First-principles data

crystal & symmetry & system & theory & net spin magnetisation per cell [Bohr magnetons] & maximum site-projected spin moment [Bohr magnetons] \\
\hline
triclinic Cu1 F11 Na1 Zr2 & No. 2 & neutral antisite Na on the Zr sublattice, supercell size: 30 atoms & r2SCAN+rVV10 & 3 & 1.242 \\